Computed values

PBEsol run on NiSrSO₂ [No. 63] finished: max. Γ phonon freq. (computed cell) = 578.1 1/cm
PET-MAD-S 1.6 (machine-learned potential) run on In₃AlAs₄ [No. 215] finished: max. Γ phonon freq. (computed cell) = 325.6 1/cm
MACE-MPA-0 (machine-learned potential) run on Ta₁₅Pb₂O₃₂ [No. 148] finished: max. Γ phonon freq. (computed cell) = 864.9 1/cm
PET-MAD-S 1.6 (machine-learned potential) run on Ge [No. 139] finished: max. Γ phonon freq. (computed cell) = 298.6 1/cm
PBEsol run on SnTiPb₂O₆ [No. 123] finished: max. Γ phonon freq. (computed cell) = 773.8 1/cm
PET-MAD-S 1.6 (machine-learned potential) run on Ti₃ZrN₄H₄ [No. 107] finished: max. Γ phonon freq. (computed cell) = 1130 1/cm
MACE-MPA-0 (machine-learned potential) run on Ru₂LiNaO₆ [No. 5] (remark: doubtful: it relaxed to a cell whose proportions differ from the given one's by over 8%) finished: max. Γ phonon freq. (computed cell) = 541.7 1/cm, mixing energy relative to LiRuO₃ and NaRuO₃ in the C2/m structure = -4.002 meV/atom
MACE-MPA-0 (machine-learned potential) run on Cd₆TeSe₅ [No. 1] finished: max. Γ phonon freq. (computed cell) = 178.0 1/cm, mixing energy relative to CdTe and CdSe in the P3121 structure = 10.28 meV/atom